Computed values

| Formula | Space group | Functional | Fermi-level density of states [per eV per atom] |
|---|---|---|---|
| NiInS2 | Cc | r2SCAN | 0.20 |